Simulation summary

When Mg3Cu2Ga9 in Immm is calculated with r²SCAN, the imaginary part of the interband dielectric function at 3 eV is 18 and the imaginary part of the interband dielectric function at 5 eV is 4.3.

When InAl3P4 in #215 is calculated with r²SCAN, the K/G is 1.83, the longitudinal acoustic velocity is 6.92 km/s, the shear wave velocity is 3.89 km/s, the average sound velocity is 4.33 km/s, the characteristic Debye temperature Θ is 462 K and the minimum lattice thermal conductivity κ_min is 1.1 W/(m·K).

We ran r²SCAN on BaSr6Zn2 in C2/m and found that its average Bader volume of Ba is 41.5 Å³, its average Bader volume of Sr is 40.3 Å³ and its average Bader volume of Zn is 59.7 Å³.

When YRuCu in #63 is calculated with r²SCAN, the zz component of the Y electric-field-gradient tensor in its principal axis system is -7.56 ×10²¹ V/m², the EFG asymmetry (Y) is 0.34, the zz component of the Ru electric-field-gradient tensor in its principal axis system is -7.15 ×10²¹ V/m², the EFG asymmetry (Ru) is 0.74, the Ru quadrupolar coupling magnitude is 79.5 MHz and the highest nuclear quadrupole resonance frequency of ruthenium is 22.0 MHz.

We ran r²SCAN on YSc6S8 in Fm-3m and found that its shear elastic modulus is 62.1 GPa, its Young's modulus is 152 GPa, its Poisson coefficient is 0.22, its ρ is 3.57 g/cm^3, its bulk modulus B is 90.0 GPa and its universal anisotropy index A^U is 0.41.

We ran r²SCAN on ScPtAl5 in #123 and found that its elastic stiffness constant C11 is 231 GPa, its elastic stiffness constant C12 is 27.5 GPa, its elastic stiffness constant C13 is 70.0 GPa, its elastic stiffness constant C33 is 198 GPa, its elastic stiffness constant C44 is 63.4 GPa and its elastic stiffness constant C66 is 53.3 GPa.

When β-ferric phosphate is calculated with r²SCAN+U, the magnetic moment per atom is 0.00 Bohr magnetons per atom.

When Li2BaPaF8 in #82 is calculated with r²SCAN, the magnetic moment per atom is 0.08 Bohr magnetons per atom.

When Ru2GaGe in #123 is calculated with r²SCAN, the bulk modulus is 227 GPa.

We ran r²SCAN+rVV10 on C6H12BNO6 in #20 and found that its mean net atomic charge of C from Bader analysis is 0.72 e, its mean net atomic charge of H from Bader analysis is 0.20 e, its mean net atomic charge of B from Bader analysis is 2.42 e, its mean net atomic charge of O from Bader analysis is -1.33 e and its mean net atomic charge of N from Bader analysis is -1.16 e.

We ran r²SCAN+rVV10 on CsCuCm2S4 in #63 and found that its abs(ms) on Cm (SOC) is 6.47 μ_B.

When ZnNi2AsO6 in #1 is calculated with r²SCAN+U, the distance between the nearest arsenic and oxygen atoms is 1.78 Å, the distance between the nearest nickel and oxygen atoms is 1.89 Å and the distance between the nearest zinc and oxygen atoms is 1.95 Å.